Ta3ZrW2 [P4/mmm], +3% uniaxial strain along [001]; DFT-HSE06; lowest zone-centre optic mode frequency (negative when imaginary) 45.36 cm-1